Calculated properties

Compound, Space group, Case, Theory, Remark, Result
BaTa₄O₆, "P4/mmm, tetragonal", "Sr-for-Ba substitution (SrBa), substitution level 1/4", DFT (PBEsol), -, "near-Fermi-level density of states (DOS, window half-width ≈ 0.4 eV) 0.205 states/eV per atom"
IrRh6Zn, P4/mmm, "neutral Ir vacancy, 32-atom cell", DFT (PBEsol), -, "near-Fermi-level density of states (DOS, window half-width ≈ 0.4 eV) 1.132 states/eV per atom"
Ti₄Zn, "I4/mmm, tetragonal", -, hybrid DFT (HSE06), -, "near-Fermi-level density of states (DOS, window half-width ≈ 0.4 eV) 0.780 states/eV per atom"
V3P, I-4, -, DFT (r2SCAN), -, "near-Fermi-level density of states (DOS, window half-width ≈ 0.4 eV) 0.794 states/eV per atom"
Hf₅GaSb₃, "P6₃/mcm, hexagonal", -, r2SCAN+SOC, -, "near-Fermi-level density of states (DOS, window half-width ≈ 0.4 eV) 0.356 states/eV per atom"
SnIn2GeP4, Fmm2, "neutral Ge vacancy, 32-atom cell", DFT (LDA), -, "near-Fermi-level density of states (DOS, window half-width ≈ 0.4 eV) 0.164 states/eV per atom"
Y₄As₃Te, "P6₃/mmc, hexagonal", "I-for-Te substitution (ITe), substitution level 1/6", BEEF-vdW, -, "near-Fermi-level density of states (DOS, window half-width ≈ 0.4 eV) 0.300 states/eV per atom"
Pd5Ag2, C2/c, "Pb substituting for Ag, 12.5% Pb", HSEsol, -, "near-Fermi-level density of states (DOS, window half-width ≈ 0.4 eV) 0.806 states/eV per atom"
ordered Ge₁.₅Si₁.₅C₂, "Imm2, orthorhombic", -, DFT (r2SCAN), -, "near-Fermi-level density of states (DOS, window half-width ≈ 0.4 eV) 0.122 states/eV per atom"
A15 Ti₃Au, -, "Pt-for-Ti substitution (PtTi), substitution level 1/24", vdW-DF, -, "near-Fermi-level density of states (DOS, window half-width ≈ 0.4 eV) 1.069 states/eV per atom"
LaY₃Pd₁₂, "P4/mmm, tetragonal", -, mBEEF, -, "near-Fermi-level density of states (DOS, window half-width ≈ 0.4 eV) 0.528 states/eV per atom"
PbO₂, "Pnma, orthorhombic", -, optB88-vdW, "doubtful: the average over energy may be far from the value at the Fermi level itself, and can even change the other way", "near-Fermi-level density of states (DOS, window half-width ≈ 0.4 eV) 0.573 states/eV per atom"
PdAu₂Al₆, "C2/m, monoclinic", "neutral vacancy on the Au sublattice (VAu), 45-atom simulation cell", optB88-vdW, -, "near-Fermi-level density of states (DOS, window half-width ≈ 0.4 eV) 0.333 states/eV per atom"
Fe₄CoGe₂, "R-3m, rhombohedral", "neutral Ge-on-Fe antisite (GeFe) (next to 1 Co, 9 Fe and 4 Ge), 28-atom simulation cell", r2SCAN+rVV10, -, "near-Fermi-level density of states (DOS, window half-width ≈ 0.4 eV) 0.549 states/eV per atom; spin polarization P close to the Fermi level -37.52 %; total magnetic moment per cell 41.12 μB; largest single-site spin moment (m_max) 2.826 μB"
RuCo₃, "P-6m2, hexagonal", "neutral vacancy on the Ru sublattice (VRu), 36-atom simulation cell", BEEF-vdW, -, "near-Fermi-level density of states (DOS, window half-width ≈ 0.4 eV) 1.202 states/eV per atom; spin polarization P close to the Fermi level -27.47 %; largest single-site spin moment (m_max) 1.702 μB"
MgScNi₄, "F-43m, cubic", "neutral vacancy on the Mg sublattice (VMg), 24-atom simulation cell", SCAN+rVV10, -, "near-Fermi-level density of states (DOS, window half-width ≈ 0.4 eV) 0.822 states/eV per atom"